First-principles data

According to rVV10, an Al-for-Ti substitution (Al(Ti)) in ZrTiSeTe3 in Pm (on 1 of 4 sublattice sites) has a density of states within about 0.4 eV of the Fermi level of 0.402 states/eV per atom.
According to HSE06, MoO2Cl2 in Pmc21 has a calculated smallest direct gap of 3.269 eV.
According to PBEsol, a neutral vacancy on the Cu sublattice (V(Cu)) (site 2 of 2) in SrCu in Pnma (supercell size: 32 atoms) has a density of states within about 0.4 eV of the Fermi level of 0.569 states/eV per atom.
According to PBEsol+DMFT, FeRh4ZnSnPb in I-4m2 has a largest lasting moment of a d shell in the paramagnet of 2.878 μB and a largest instantaneous moment of a d shell of 3.001 μB.
At the SOGGA level, an ultrathin sheet of Hf2ZrTi2S10 in C2/m (1 layer thick) shows an ionization potential of 6.07 eV.
At the HISS level, Pb4S3 in C2/m shows a density of states within about 0.4 eV of the Fermi level of 0.270 states/eV per atom.
At the r2SCAN+D4 level, an ultrathin sheet of LuSbI6 in C2 (number of layers: 2) shows a calculated smallest direct gap of 2.874 eV.
According to r2SCAN+rVV10, a neutral O vacancy (site 1 of 3) in LiMnBO3 in P-6 (36-atom cell) (remark: not the ground state) has a net spin moment of the cell of 30 μB and a largest spin moment on one atom of 4.283 μB.
At the PBEsol level, the TiSiC2(100) surface in P-4m2 (film 11.1 angstroms in thickness) shows an electron affinity of 4.00 eV.
According to r2SCAN+SOC, the Mg3Y3IrZn2(10-10) surface in P-62m (film 6.2 angstroms in thickness) (remark: doubtful: it includes the strain energy of another functional's geometry) has a surface energy of 1.14 J/m2.
At the LDA level, the Zn3S2Se(10-10) surface in P31m (film 5.8 angstroms in thickness) (remark: doubtful: it includes the strain energy of another functional's geometry) shows a surface energy of 0.56 J/m2.
At the r2SCAN+rVV10 level, the (100) surface of Ta7Mo in I4/mmm (4.6 Å film) shows a work function of 4.74 eV.